Calculated properties

## CsLaMgTe3 (space group Cmcm)
HSE06 results
theoretical direct band gap: 2.65 eV

## HfTi2C3 (space group Immm)
r2SCAN results
net spin moment: 0.00 μB per atom

## SrAu2Ge2 (space group I4/mmm), neutral vacant Sr site
LDA results
net magnetic moment of the vacancy supercell relative to the pristine supercell: 0.00 μ_B

## Ca2AlO3Cl (space group P4/nmm)
r²SCAN+rVV10 results
density: 3.36 g/cm3
formation energy ΔEcp relative to the most competing phases: -10 meV/atom
crystal binding energy relative to isolated atoms: 5.83 eV atom⁻¹